Formula	Space group	System	Method	Remark	Formation energy [eV]
beta-InSe	P63/mmc	neutral In-on-Se antisite, 32-atom cell, Se-rich	PBE	doubtful: it includes the strain energy of another functional's geometry	3.66
HfTaSi2	R-3m	neutral Ta vacancy, 28-atom cell, from the pure elements	PBEsol	-	1.98
Cs₂NaCl₃	P3̄m1, no. 164	neutral missing chlorine atom (V_Cl) (3-fold site), 24-atom cell, chemical potentials of the pure elements	MACE-MPA-0 (machine-learned potential)	-	3.82
1T-platinum diselenide	-	neutral platinum self-interstitial (Ptᵢ), -2% biaxial (0001) strain, 27-atom supercell, Pt-rich conditions	PBE+D3(BJ)	-	2.32
Td-tungsten telluride	-	neutral missing tungsten atom (V_W) (site 1 of 2), tellurium-rich, 24 atoms/cell	PBE+D3(BJ)	-	1.55
SiGe₅N₈	Cc, no. 9	neutral missing germanium atom (V_Ge) (site 3 of 5), 28-atom cell, chemical potentials of the pure elements	PBEsol	-	9.45
GeSi₂C₂Sn	P3m1, no. 156	neutral missing germanium atom (V_Ge) (site 2 of 2), 48-atom cell, chemical potentials of the pure elements	r2SCAN	-	-0.53
manganese diboride	P6/mmm, no. 191	neutral carbon interstitial (Cᵢ), boron-rich, 24 atoms/cell	LDA	not the ground state; doubtful: it includes the strain energy of another functional's geometry	4.27
MgZnO₂	R3̄m, no. 166	neutral missing magnesium atom (V_Mg), 28-atom cell, chemical potentials of the pure elements	PBE	doubtful: it includes the strain energy of another functional's geometry	7.38
β-GaSe	P63/mmc	neutral Se vacancy, 32-atom cell, Se-rich	PBEsol+D3(BJ)	doubtful: it includes the strain energy of another functional's geometry	3.12
beta-aluminium fluoride	-	neutral missing fluorine atom (V_F) (site 2 of 4), fluorine-rich, 24 atoms/cell	PBE+D3(BJ)	doubtful: it includes the strain energy of another functional's geometry	6.84
ZrTiH4	C2/m	neutral Ti vacancy, 24-atom cell, from the pure elements	PBEsol	-	2.87
NaAg2	Fd-3m	neutral O interstitial, 24-atom cell, Ag-rich	MACE-MPA-0 (machine-learned potential)	-	-1.05
LiAlH4	I41/a	neutral Li vacancy, 60-atom cell, from the pure elements	PET-OMat-S (machine-learned potential)	-	1.81
Hf₃CN₂	C2/m, no. 12	neutral missing hafnium atom (V_Hf) (site 1 of 2), 30-atom cell, chemical potentials of the pure elements	PBEsol	-	4.22
InGaP₂	Pmn2₁, no. 31	neutral missing phosphorus atom (V_P) (next to 1 Ga and 3 In), -2.25% biaxial (001) strain, 32-atom supercell, elemental reference states	LDA	doubtful: it includes the strain energy of another functional's geometry	2.52
diamond cubic silicon	Fd3̄m, no. 227	neutral lithium interstitial (Liᵢ), 32-atom cell, chemical potentials of the pure elements	PET-OMat-S (machine-learned potential)	-	0.26
B1 lithium chloride	-	neutral missing chlorine atom (V_Cl), lithium-rich, 32 atoms/cell	PBEsol	-	0.84
In₇P₂As₅	R3m, no. 160	neutral missing indium atom (V_In) (site 2 of 7), 42-atom cell, chemical potentials of the pure elements	LDA	doubtful: it includes the strain energy of another functional's geometry	3.73
In₂GaP₃	Imm2, no. 44	neutral missing phosphorus atom (V_P) (next to 2 Ga and 2 In), 30-atom cell, chemical potentials of the pure elements	LDA	doubtful: it includes the strain energy of another functional's geometry	3.14
rutile stannic oxide	P4₂/mnm, no. 136	neutral missing oxygen atom (V_O), +3% biaxial (001) strain, 24-atom supercell, O-rich conditions	LDA	-	4.49
WTaN₂	P6̄m2, no. 187	neutral nitrogen self-interstitial (Nᵢ), 36-atom cell, chemical potentials of the pure elements	PBEsol	-	3.40
HfZrTi₂Si₈	C222, no. 21	neutral missing titanium atom (V_Ti), 36-atom cell, chemical potentials of the pure elements	AM05	doubtful: it includes the strain energy of another functional's geometry	4.58
zinc-blende indium(III) antimonide	-	neutral missing indium atom (V_In), indium-rich, 32 atoms/cell	SevenNet-l3i5+D3(BJ) (machine-learned potential)	-	0.91